Computed values

We ran optB88-vdW//r2SCAN+rVV10 on the reaction O-[C3H9Si]* + MoOCl4 → O-MoOCl3* + [C3H9Si]Cl at a full inhibitor layer of (dimethylamino)trimethylsilane (bound by SiMe3(NMe2) + H* → SiC3H9* + C2H7N; 2.8 per nm²), less one molecule per cell, on amorphous SiO2 with 4.1 OH/nm² (1.45 nm² cell) (remark: not checked against measurements; one patch of a glass that a learned potential made; the slab has a lower form) and found that its ΔE, separated reactants → adsorbed products is -0.32 eV and its reaction energy between isolated reactants and isolated products is 0.05 eV.
We ran PBE0-D3(BJ) on r2SCAN+rVV10 geometries on the reaction B-N + NH3 → B-NH2 + H-N of one molecule with one B-N bond in amorphous SiBCN with 8 at.% H (Si28B24N54C8H10 model) (at one 1.45 Å bond picked as typical, with the attacked B bonded to 2 N and 1 C, and the leaving N to 1 B and 2 Si at angles of 104° and 116° to the bond) (remark: the same calculation in r2SCAN+rVV10 missed its lab check on reaction energies; the glass is a bond-switching model; other bonds change too; this glass's gap and easiest reactions may be those of defects; the attacked bond doesn't fully break) and found that its reaction energy relative to the gas-phase molecule and the pristine glass (negative = exothermic) is 0.04 eV.
When the surface reaction cyclo[C(O)CHCHCHCHCHCHCH](ads) → cyclo[C(O)CCHCHCHCHCHCH](ads) + H(ads) on Cu(111) is calculated with RPBE//rev-vdW-DF2 (remark: not checked against measurements), the reaction energy with each species adsorbed separately is 0.71 eV.
When the reaction [C2H3O2]* + Mo(C6H6)2 → [C2H3O2]Mo(C6H6)* + C6H6 at a full inhibitor layer of acetic acid (bound by AcOH → C2H3O2* + ½ H2; 7.4 per nm²) on clean (110) surface of tungsten (1.48 nm² cell) is calculated with rev-vdW-DF2//r2SCAN+rVV10 (remark: not checked against measurements; a structure isn't fully relaxed), the ΔE, separated reactants → adsorbed products is 1.03 eV and the reaction energy between isolated reactants and isolated products is 1.38 eV.